First-principles data

PBEsol predicts that CaAu$_2$Ge$_2$ in I4/mmm, tetragonal (lattice parameters set to CaPd$_2$Ge$_2$ values) has a c-axis resistivity–mean free path product of 11.32 10⁻¹⁶ Ω m².

r²SCAN+D3(BJ)-ATM predicts that CsAg$_2$ScP$_2$O$_8$ in P-3m1, trigonal (lattice parameters set to CsK$_2$ScP$_2$O$_8$ values) has a computed E$_g$ of 2.8 eV.

PBEsol gives AgZn2AlO4 in I-42m a bulk elastic modulus of 138 GPa.

r2SCAN predicts that VInO$_2$ in R-3m, rhombohedral (remark: without LO-TO splitting) has a top zone-centre optical mode of 510 cm⁻¹.